Formula; Space group; System; Theory; Result
Si3Ge2Sn; P3m1; +1% biaxial strain in the (0001) plane; DFT (PBEsol); "energy relative to the unstrained cell 2.237 meV/atom; mean in-plane stress, positive in tension 1.594 GPa"
YNi₂Si₂; No. 139; ε = +1.6% along [100], all other strain components zero; PET-OMat-S (machine-learned potential); "energy relative to the unstrained cell 2.650 meV/atom; uniaxial stress, positive in tension 3.542 GPa"
wurtzite ZnTe; No. 186; +1.5% (0001) biaxial strain; PBE+D3(BJ); "energy relative to the unstrained cell 3.031 meV/atom; mean in-plane stress, positive in tension 1.517 GPa"
Ge3Si; R-3m; +0.5% biaxial strain in the (0001) plane; r2SCAN meta-GGA; "energy relative to the unstrained cell 0.682 meV/atom; mean in-plane stress, positive in tension 0.974 GPa"
In2PAs; P-4m2; +6.75% shear strain between [001] and [100]; r2SCAN meta-GGA; "energy relative to the unstrained cell 16.18 meV/atom; shear stress 2.830 GPa"
CsGaS2-mC16; C2/c; +1.2% biaxial strain in the (001) plane; PET-OMAD-S (machine-learned potential); "energy relative to the unstrained cell 0.654 meV/atom; mean in-plane stress, positive in tension 0.284 GPa"
AuIn₄; No. 68; applied [001]–[010] shear of +4.5%; MACE-MPA-0 (machine-learned potential); "energy relative to the unstrained cell 0.396 meV/atom; shear stress 0.107 GPa"
GeBi2Te4; -; sheet, +1.6% biaxial strain in its plane; r2SCAN meta-GGA; "energy relative to the unstrained cell 3.939 meV/atom; mean in-plane stress, positive in tension 1.652 N/m"
KVSO6; P212121; +1.8% shear strain between [100] and [010]; PET-OMAD-S (machine-learned potential); "energy relative to the unstrained cell 0.181 meV/atom; shear stress 0.236 GPa"
MgCdZn₂O₄; No. 8; ε = +3% along [010], all other strain components zero; PET-OMat-S (machine-learned potential); "energy relative to the unstrained cell 5.804 meV/atom; uniaxial stress, positive in tension 4.521 GPa"
In2Te5; I4/m; +1.5% uniaxial strain along [001]; DFT (PBEsol); "energy relative to the unstrained cell 1.156 meV/atom; uniaxial stress, positive in tension 0.747 GPa"
SnPtSe₄; -; atomically thin sheet, in-plane uniaxial ε = +2.4%, ⊥ shortest lattice translation; PET-OMAD-S+D3(BJ) (machine-learned potential); "energy relative to the unstrained cell 4.189 meV/atom; uniaxial stress, positive in tension 1.423 N/m"